First-principles data

formula & case & theory & remark & ε(+1/0) above the valence band of orthorhombic-phase Hf$_{0.5}$Zr$_{0.5}$O$_{2}$ [eV] \\
\hline
single oxygen vacancy near the interface between (100)-oriented orthorhombic Hf$_{0.5}$Zr$_{0.5}$O$_{2}$ and the amorphous SiO$_{2}$ beneath it & a-SiO$_{2}$ side, 1.9 Å from interface 1, site with 2 Si nearest neighbors & DFT-r2SCAN & one site in one model; a metastable level in HSE06; the same calculation in HSE06 missed its lab check & 0.33 \\